Computed values

rutile VO2 (P42/mnm, No. 136), (100) slab, 11.5 Å film
functional: DFT (LDA)
density of electronic states g(E) within roughly 0.2 eV on either side of the Fermi level: 0.528 states/eV per atom
near-E_F spin polarization: 73.01 %
largest local spin magnetic moment μ_spin: 1.227 Bohr magnetons